Simulation summary

LDA gives YGa4BN6 (P3m1) a mh* (harmonic average over directions) of 1.171 mₑ.